First-principles data

TiTa3NbC4 in Cm, #8
functional: PET-OMat-S (machine-learned potential)
shear modulus (Hill average): 147.2 GPa
Young's modulus (Hill average): 367.8 GPa
highest zone-centre vibration of the computed cell: 723.1 cm⁻¹
energy of mixing from TiNb4C4 and TiTa4C4 in the I4/m structure: -1.199 meV/atom
Poisson's ratio (Hill average): 0.249
longitudinal speed of sound in a polycrystal: 6.329 km/s